gas-phase reaction GeH3(NEtMe) → GeH3 + NEtMe | a collision-limit estimate on ωB97M-V//PBE0-D3(BJ) (remark: not checked against measurements) | log10 of an upper bound on the high-pressure rate constant in s⁻¹ at 200 °C -13.0 | log10 of an upper bound on the high-pressure rate constant in s⁻¹ at 300 °C -7.5 | log10 of an upper bound on the high-pressure rate constant in s⁻¹ at 400 °C -3.7
a regular O atom near the interface of amorphous HfO2 on amorphous In3GaZn2O8, 0.1 Å into the amorphous HfO2 from interface 2, total charge +1, reaction: O-H → H on another O, sought towards the channel's middle | r²SCAN (remark: one path at one site in one model; may include a change elsewhere in the stack; only H's modes are counted, with one too many at the saddle; not checked against measurements) | change in forward barrier height due to zero-point energy, for hydrogen -0.021 eV | ZPE(TS) − ZPE(initial state), D isotope -0.015 eV | ΔZPE of the reverse barrier with hydrogen -0.025 eV | zero-point vibrational energy correction to the reverse activation barrier, deuterium isotope -0.017 eV | reaction-energy shift from zero-point motion for ¹H 0.003 eV | change in reaction energy due to zero-point energy, deuterated 0.002 eV